crystal	symmetry	functional	density [g/cc]	E<sub>compound</sub> − E<sub>competing</sub> phases [meV per atom]	cohesive energy (E<sub>coh</sub>) [eV per atom]
MgZn<sub>4</sub>Te<sub>5</sub>	P3m1, No. 156	r2SCAN+rVV10	5.27	17	2.72